Simulation summary

Compound	Symmetry	Functional	ΔEg (HSE06) at 1% in-plane tensile strain [meV]
Mg2Ga2Te5	P-3m1	HSE06, on optB86b-vdW's cells	-85